Compound	Case	Method	Remark	Quadrupole coupling C_Q of ¹¹⁵In [MHz]	Field-gradient asymmetry η
low-density amorphous InGaZnO4 (4.75 g/cm³)	In atom (bonded to 5 O; 2.62 Å from the defect) at interstitial H (charge +1; as a hydroxyl; nearest metals Ga at 2.4 Å, In at 2.6 Å, Zn at 2.8 Å, Ga at 3.2 Å and Zn at 3.3 Å)	DFT (r2SCAN)	such values missed their lab check, which had only other elements; a learned potential made the glass	199	0.60